HSE06@PBE gives a sheet of W2MoS3Se3 (remark: doubtful) a VBM depth below vacuum of 5.4 eV.